Calculated properties

## amorphous SiO2 with 4.1 OH per nm², MoCl5 adsorbed on a full inhibitor layer of (dimethylamino)trimethylsilane (bound by SiMe3(NMe2) + H* → SiC3H9* + C2H7N; 2.8 per nm²), less one molecule per cell,, 1.45 nm² cell
transition-state theory on HSE06-D3(BJ)//r²SCAN+rVV10 results
remark: not checked against measurements; one patch of a glass that a learned potential made; the slab has a lower form; with estimated vibrations
Arrhenius activation energy of molecular desorption (400 °C): 0.67 eV
log10 of the rate constant of molecular desorption in s⁻¹ (250 °C): 10.1
log10 of the rate constant of molecular desorption in s⁻¹ (400 °C): 11.6
log10 of the rate constant of molecular desorption in s⁻¹ (550 °C): 12.5

## amorphous Si3N4 with 4.3 NH2 and 4.3 NH per nm², tetrakis(dimethylamido)hafnium adsorbed on a full inhibitor layer of hexafluoroacetylacetone (enol) (bound by Hhfac + NH2* → C5HO2F6* + NH3; 1.7 per nm²), less one molecule per cell,, 1.16 nm² cell
transition-state theory on rev-vdW-DF2//r²SCAN+rVV10 results
remark: not checked against measurements; one patch of a glass that a learned potential made; the slab has a lower form; with estimated vibrations
Arrhenius activation energy of molecular desorption (250 °C): 0.79 eV
log10 of the rate constant of molecular desorption in s⁻¹ (150 °C): 9.6
log10 of the rate constant of molecular desorption in s⁻¹ (250 °C): 11.5
log10 of the rate constant of molecular desorption in s⁻¹ (350 °C): 12.7